{"formula": "methylated amorphous SiO2 (a model of SiOCH), with 2.8 Si-CH3 and 1.4 OH per nm²", "case": "H2O adsorbed on a full inhibitor layer of butylphosphonic acid (bound by BuPO3H2 + OH* → PC4H10O3* + H2O; 0.7 per nm²), 1.45 nm² cell", "xc": "transition-state theory on ωB97M-V//r2SCAN+rVV10", "remark": "r2SCAN+rVV10 missed its lab check on layers' densities and losses; one patch of a glass that a learned potential made; the slab may have a lower form", "Arrhenius activation energy of molecular desorption (250 °C) [eV]": 0.35, "log10 of the rate constant of molecular desorption in s⁻¹ (150 °C)": 11.7, "log10 of the rate constant of molecular desorption in s⁻¹ (250 °C)": 12.5, "log10 of the rate constant of molecular desorption in s⁻¹ (350 °C)": 13.0}
{"formula": "amorphous Al2O3 with 7.2 OH per nm²", "case": "MoCl5 adsorbed on a full inhibitor layer of acetic acid (bound by AcOH + OH* → C2H3O2* + H2O; 5.4 per nm²), 1.11 nm² cell", "xc": "transition-state theory on HSE06-D3(BJ)//r2SCAN+rVV10", "remark": "not checked against measurements; one patch of a glass that a learned potential made; the reference layer relaxed to a lower form; the slab has a lower form; with estimated vibrations", "Arrhenius activation energy of molecular desorption (400 °C) [eV]": 1.12, "log10 of the rate constant of molecular desorption in s⁻¹ (250 °C)": 8.6, "log10 of the rate constant of molecular desorption in s⁻¹ (400 °C)": 11.0, "log10 of the rate constant of molecular desorption in s⁻¹ (550 °C)": 12.6}
{"formula": "amorphous Si₃N₄, surface groups: 4.3 NH₂/nm² + 4.3 NH/nm²", "case": "MoCl5 adsorbed on a full inhibitor layer of CF3COOH (bound by CF3COOH + NH2* → C2O2F3* + NH3; 3.4 per nm²), less one molecule per cell,, 1.16 nm² supercell", "xc": "transition-state theory on rev-vdW-DF2//r2SCAN+rVV10", "remark": "not checked against measurements; one patch of a glass that a learned potential made; the slab has a lower form; with estimated vibrations", "Arrhenius activation energy of molecular desorption (400 °C) [eV]": 0.87, "log10 of the rate constant of molecular desorption in s⁻¹ (250 °C)": 9.6, "log10 of the rate constant of molecular desorption in s⁻¹ (400 °C)": 11.5, "log10 of the rate constant of molecular desorption in s⁻¹ (550 °C)": 12.7}
{"formula": "clean (111) facet of Cu", "case": "RuO4 adsorbed on a full inhibitor layer of butanoic acid (bound by nPrCOOH → C4H7O2* + ½ H2; 6.1 per nm²), 1.48 nm² supercell", "xc": "transition-state theory on optB88-vdW//r2SCAN+rVV10", "remark": "not checked against measurements; it binds more strongly between the inhibitors; the adsorbed precursor is ionized, so this holds only at about one per cell; with estimated vibrations", "Arrhenius activation energy of molecular desorption (250 °C) [eV]": 0.59, "log10 of the rate constant of molecular desorption in s⁻¹ (150 °C)": 8.3, "log10 of the rate constant of molecular desorption in s⁻¹ (250 °C)": 9.7, "log10 of the rate constant of molecular desorption in s⁻¹ (350 °C)": 10.6}
{"formula": "clean (0001) facet of Co", "case": "MoO2Cl2 adsorbed on a full inhibitor layer of aniline (bound by aniline → C6H6N* + ½ H2; 2.0 per nm²), less one molecule per cell,, 1.47 nm² supercell", "xc": "transition-state theory on r2SCAN+rVV10", "remark": "not checked against measurements; with estimated vibrations", "Arrhenius activation energy of molecular desorption (400 °C) [eV]": 2.82, "log10 of the prefactor of molecular desorption in s⁻¹ (400 °C)": 17.2, "log10 of the rate constant of molecular desorption in s⁻¹ (250 °C)": -10.0, "log10 of the rate constant of molecular desorption in s⁻¹ (400 °C)": -3.9, "log10 of the rate constant of molecular desorption in s⁻¹ (550 °C)": -0.1}
{"formula": "clean (110) facet of Mo", "case": "trichloro(propyl)silane adsorbed, 1.12 nm² supercell", "xc": "transition-state theory on optB88-vdW//r2SCAN+rVV10", "remark": "not checked against measurements", "Arrhenius activation energy of molecular desorption (250 °C) [eV]": 0.90, "log10 of the rate constant of molecular desorption in s⁻¹ (150 °C)": 6.9, "log10 of the rate constant of molecular desorption in s⁻¹ (250 °C)": 8.9, "log10 of the rate constant of molecular desorption in s⁻¹ (350 °C)": 10.3, "log10 of the rate constant of molecular desorption in s⁻¹ (450 °C)": 11.3}
{"formula": "a-Si₂N₂O (NH₂: 1.7 nm⁻², OH: 3.4 nm⁻², NH: 3.4 nm⁻²)", "case": "RuO4 adsorbed, 1.18 nm² supercell", "xc": "transition-state theory on HSE06-D3(BJ)//r2SCAN+rVV10", "remark": "not checked against measurements; an electron probably moves on adsorption; one patch of a glass that a learned potential made; the slab has a lower form", "Arrhenius activation energy of molecular desorption (250 °C) [eV]": 0.44, "log10 of the rate constant of molecular desorption in s⁻¹ (150 °C)": 10.0, "log10 of the rate constant of molecular desorption in s⁻¹ (250 °C)": 11.0, "log10 of the rate constant of molecular desorption in s⁻¹ (350 °C)": 11.7, "log10 of the rate constant of molecular desorption in s⁻¹ (450 °C)": 12.2}
{"formula": "clean (0001) facet of Ru", "case": "(1-ethyl-1,4-cyclohexadiene)(ethylbenzene)ruthenium adsorbed on a full inhibitor layer of pyridine (bound by pyridine → pyridine*; 2.5 per nm²), 1.57 nm² supercell", "xc": "transition-state theory on r2SCAN+rVV10", "remark": "not checked against measurements; with estimated vibrations", "Arrhenius activation energy of molecular desorption (250 °C) [eV]": 0.94, "log10 of the prefactor of molecular desorption in s⁻¹ (250 °C)": 19.1, "log10 of the rate constant of molecular desorption in s⁻¹ (150 °C)": 7.9, "log10 of the rate constant of molecular desorption in s⁻¹ (250 °C)": 10.1, "log10 of the rate constant of molecular desorption in s⁻¹ (350 °C)": 11.5}
{"formula": "bare Pt(111)", "case": "MoCl5 adsorbed on a full inhibitor layer of 3-hexyne (bound by hexyne → C6H9* + ½ H2; 3.0 per nm²), 1.67 nm² cell", "xc": "transition-state theory on optB88-vdW//r2SCAN+rVV10", "remark": "not checked against measurements; each molecule is taken to wait as the bound ion; the adsorbed precursor is ionized, so this holds only at about one per cell; with estimated vibrations", "Arrhenius activation energy of molecular desorption (400 °C) [eV]": 1.51, "log10 of the rate constant of molecular desorption in s⁻¹ (250 °C)": 2.2, "log10 of the rate constant of molecular desorption in s⁻¹ (400 °C)": 5.5, "log10 of the rate constant of molecular desorption in s⁻¹ (550 °C)": 7.6}
{"formula": "a-HfO₂ slab with 6.7 surface OH per nm²", "case": "(cyclopentadienyl)tris(dimethylamido)hafnium adsorbed on a full inhibitor layer of methanesulfonic acid (bound by MeSO3H + OH* → CH3SO3* + H2O; 4.2 per nm²), less one molecule per cell,, 1.19 nm² supercell", "xc": "transition-state theory on optB88-vdW//r2SCAN+rVV10", "remark": "not checked against measurements; one patch of a glass that a learned potential made; the reference layer relaxed to a lower form; with estimated vibrations", "Arrhenius activation energy of molecular desorption (250 °C) [eV]": 1.01, "log10 of the rate constant of molecular desorption in s⁻¹ (150 °C)": 7.0, "log10 of the rate constant of molecular desorption in s⁻¹ (250 °C)": 9.3, "log10 of the rate constant of molecular desorption in s⁻¹ (350 °C)": 10.9}
{"formula": "amorphous TiO2 with 4.1 OH per nm²", "case": "bis(ethylcyclopentadienyl)ruthenium adsorbed on a full inhibitor layer of bis(dimethylamino)dimethylsilane (bound by SiMe2(NMe2)2 + H* → SiC4H12N* + C2H7N; 2.0 per nm²), less one molecule per cell,, 1.46 nm² cell", "xc": "transition-state theory on optB88-vdW//r2SCAN+rVV10", "remark": "not checked against measurements; one patch of a glass that a learned potential made; with estimated vibrations", "Arrhenius activation energy of molecular desorption (250 °C) [eV]": 1.16, "log10 of the rate constant of molecular desorption in s⁻¹ (150 °C)": 4.4, "log10 of the rate constant of molecular desorption in s⁻¹ (250 °C)": 7.1, "log10 of the rate constant of molecular desorption in s⁻¹ (350 °C)": 8.9}
{"formula": "clean (110) facet of W", "case": "MoCl5 adsorbed on a full inhibitor layer of 1-hexene (bound by BuCHCH2 → C6H11* + ½ H2; 3.4 per nm²), less one molecule per cell,, 1.48 nm² supercell", "xc": "transition-state theory on rev-vdW-DF2//r2SCAN+rVV10", "remark": "not checked against measurements; with estimated vibrations", "Arrhenius activation energy of molecular desorption (400 °C) [eV]": 2.31, "log10 of the rate constant of molecular desorption in s⁻¹ (250 °C)": -3.6, "log10 of the rate constant of molecular desorption in s⁻¹ (400 °C)": 1.4, "log10 of the rate constant of molecular desorption in s⁻¹ (550 °C)": 4.5}